Simulation summary

With HSE06, we obtain for a Sn substitutional on Ge (Sn_Ge) in A15-type V3Ge (1 of 8 replaced) a mean density of states in a window of roughly ±0.4 eV centred on EF of 0.798 states/eV per atom.

Calculations on the (010) surface of AgBi2Se3Cl [P21/m] (6.1 Å film) with r2SCAN yield an EA of 4.1 eV.